an O vacancy with added H near the interface of monoclinic HfO2(001) on amorphous SiO2, 0.6 Å into the amorphous SiO2 from interface 1 by DFT (r2SCAN) (remark: one site in one model; a metastable level in HSE06; the passivant doesn't stay bonded at the defect; a nearby site is lower; a lower state of another sort isn't counted; includes a wider rearrangement of the stack; the same calculation in HSE06 missed its lab check) -> height of the +3/+2 charge-state transition level above the valence band maximum of monoclinic HfO$_{2}$ 3.48 eV